Simulation summary

Ruddlesden-Popper Ca₃Ti₂O₇, biaxial ε∥ = +0.75%, (001) plane / rigid-ion Morse (force field) / energy relative to the unstrained cell 1.157 meV/atom / mean in-plane stress, positive in tension 2.048 GPa
Ga₇AlN₄P₄ in P3m1, no. 156, shear strain of +1.12% between the [0001] and [112̄0] directions / PET-OMat-S (machine-learned potential) / energy relative to the unstrained cell 0.302 meV/atom / shear stress 0.542 GPa
TaMoS2Se2, sheet, +2% uniaxial strain along a shortest lattice vector / MACE-MPA-0 (machine-learned potential) / energy relative to the unstrained cell 3.034 meV/atom / uniaxial stress, positive in tension 1.460 N/m
CdBr₂, atomically thin sheet, εyy = +2%, other strain components zero, y in-plane and ⊥ shortest lattice vector / DFT-LDA / energy relative to the unstrained cell 1.717 meV/atom / uniaxial stress, positive in tension 0.601 N/m
Zr₈Co₃Cu in C222, no. 21, biaxial ε∥ = +1%, (010) plane / MACE-MPA-0 (machine-learned potential) / energy relative to the unstrained cell 1.418 meV/atom / mean in-plane stress, positive in tension 1.217 GPa
InGaPSb in P2221, +1% biaxial strain in the (001) plane / SG4 / energy relative to the unstrained cell 1.304 meV/atom / mean in-plane stress, positive in tension 0.824 GPa
post-perovskite MgSiO₃, +2.4% [100] uniaxial strain / rigid-ion Morse (force field) / energy relative to the unstrained cell 5.966 meV/atom / uniaxial stress, positive in tension 8.888 GPa
ZrS2 in P63mc, +0.5% biaxial strain in the (0001) plane / MACE-MPA-0+D3(BJ) (machine-learned potential) / energy relative to the unstrained cell 0.593 meV/atom / mean in-plane stress, positive in tension 0.836 GPa
delafossite AgAlO2 in R-3m, -0.8% uniaxial strain along [1-100] / MACE-MPA-0 (machine-learned potential) / energy relative to the unstrained cell 0.569 meV/atom / uniaxial stress, positive in tension -1.982 GPa
PtNi₆Au in P4/mmm, no. 123, biaxial ε∥ = -0.75%, (001) plane / EAM (force field) / energy relative to the unstrained cell 0.752 meV/atom / mean in-plane stress, positive in tension -1.386 GPa
V₆MoFe in P4/mmm, no. 123, biaxial ε∥ = +1.6%, (001) plane / PET-OMat-S (machine-learned potential) / energy relative to the unstrained cell 6.797 meV/atom / mean in-plane stress, positive in tension 5.060 GPa
C₃H₁₂AlN in R3m, no. 160, biaxial ε∥ = +3.6%, (112̄0) plane / DFT-LDA / energy relative to the unstrained cell 0.137 meV/atom / mean in-plane stress, positive in tension 0.174 GPa
ordered InP₀.₅As₀.₅ in Pm, no. 6, biaxial ε∥ = +1.6%, (001) plane / r2SCAN meta-GGA / energy relative to the unstrained cell 5.618 meV/atom / mean in-plane stress, positive in tension 2.027 GPa
ordered In₀.₇₅Ga₀.₂₅As in Amm2, no. 38, biaxial ε∥ = +1.5%, (001) plane / r2SCAN meta-GGA / energy relative to the unstrained cell 3.989 meV/atom / mean in-plane stress, positive in tension 1.433 GPa
Cd₃In₂Al in Cmmm, no. 65, biaxial ε∥ = -1.2%, (001) plane / r2SCAN meta-GGA (remark: doubtful) / energy relative to the unstrained cell 1.903 meV/atom
RuIn3 in P42/mnm, +1% biaxial strain in the (110) plane / r2SCAN meta-GGA / energy relative to the unstrained cell 2.357 meV/atom / mean in-plane stress, positive in tension 1.710 GPa
Ce₂Se₂BrCl in P4̄m2, no. 115, uniaxial ε_[001] = +2%, ε⊥ = 0 / PET-OMat-S (machine-learned potential) / energy relative to the unstrained cell 3.625 meV/atom / uniaxial stress, positive in tension 2.160 GPa
MgCdHg₄S₆ in Cm, no. 8, -0.8% [100] uniaxial strain / PET-OMat-S (machine-learned potential) / energy relative to the unstrained cell 0.239 meV/atom / uniaxial stress, positive in tension -0.363 GPa
SrSnO₃ in Imma, no. 74, uniaxial ε_[010] = +3.6%, ε⊥ = 0 / r2SCAN meta-GGA / energy relative to the unstrained cell 13.16 meV/atom / uniaxial stress, positive in tension 8.689 GPa
ordered In₀.₇₅Ga₀.₂₅S in Cm, no. 8, biaxial ε∥ = +1%, (100) plane / PET-OMat-S+D3(BJ) (machine-learned potential) / energy relative to the unstrained cell 1.504 meV/atom / mean in-plane stress, positive in tension 0.956 GPa
Hf₄SnS₇Se₃ in P3m1, no. 156, +0.8% [112̄0] uniaxial strain / r2SCAN+D3(BJ) / energy relative to the unstrained cell 0.573 meV/atom / uniaxial stress, positive in tension 1.057 GPa
Hf₃Nb₃Pt₂ in Pmm2, no. 25, -1.5% [010] uniaxial strain / PET-OMAD-S (machine-learned potential) / energy relative to the unstrained cell 3.080 meV/atom / uniaxial stress, positive in tension -3.719 GPa
Ga₄SnSb₂Te in Fmm2, no. 42, (001) plane strained biaxially by +2.4%, remaining dimensions unchanged / r2SCAN meta-GGA / energy relative to the unstrained cell 10.28 meV/atom / mean in-plane stress, positive in tension 2.272 GPa
Hf2Ti2IrCu in P4/mmm, -1.2% biaxial strain in the (001) plane / PET-OMat-S (machine-learned potential) / energy relative to the unstrained cell 2.398 meV/atom / mean in-plane stress, positive in tension -1.941 GPa
InB₃N₄ in Amm2, no. 38, biaxial ε∥ = -0.75%, (010) plane / GFN1-xTB (tight binding) (remark: doubtful: it relaxed to a cell whose proportions differ from the given one's by over 8%) / energy relative to the unstrained cell 2.031 meV/atom / mean in-plane stress, positive in tension -3.645 GPa
Cr₂Hf₂C₃ in R3m, no. 160, biaxial ε∥ = +1%, (101̄0) plane / DFT (PBEsol) / energy relative to the unstrained cell 2.631 meV/atom / mean in-plane stress, positive in tension 3.825 GPa
21R-SiC, -1% [11̄00] uniaxial strain / PET-MAD-S 1.6 (machine-learned potential) / energy relative to the unstrained cell 1.380 meV/atom / uniaxial stress, positive in tension -4.289 GPa
Ta₃Nb₂CrC₆ in P3m1, no. 156, -1.5% [11̄00] uniaxial strain / PET-OMat-S (machine-learned potential) / energy relative to the unstrained cell 2.965 meV/atom / uniaxial stress, positive in tension -5.845 GPa
Pb₄SSe₂Te in F222, no. 22, biaxial ε∥ = -1.5%, (110) plane / GFN1-xTB (tight binding) / energy relative to the unstrained cell 6.954 meV/atom / mean in-plane stress, positive in tension -2.823 GPa
CdSe in P42/mnm, +1.5% biaxial strain in the (100) plane / DFT (PBEsol) / energy relative to the unstrained cell 1.289 meV/atom / mean in-plane stress, positive in tension 0.641 GPa
VCo₅Ga₆ in Immm, no. 71, (010) plane strained biaxially by +3%, remaining dimensions unchanged / DFT (PBEsol) (remark: doubtful) / energy relative to the unstrained cell 24.30 meV/atom
Mg7S5Se2 in R-3m, -1.6% biaxial strain in the (0001) plane / MACE-MPA-0 (machine-learned potential) / energy relative to the unstrained cell 4.797 meV/atom / mean in-plane stress, positive in tension -2.667 GPa